Ta4PtZn2 (P6/mmm), (11-20) surface plane
functional: r²SCAN
surface energy: 2.46 J/m^2